Computed values

HSE12 predicts that the (101) surface of RhCu intermetallic (space group I41/amd) (9.9 Å thin film) has a work function of 4.90 eV.
PET-OMat-S (machine-learned potential) predicts that U2RuC2 (uranium ruthenium carbide) (space group I4/mmm) has a formation energy from the elements of -0.33 eV atom⁻¹.
WC predicts that Fe3CoNi6 intermetallic (space group P21/m) has a calculated band gap Eg of 0.00 eV.
DFT-PBEsol predicts that B incorporated on the C sublattice in Si4CGe3 (space group P3m1) (1 of 4 replaced) has a density of states N(E) averaged over approximately EF ± 0.4 eV of 0.117 states/eV per atom.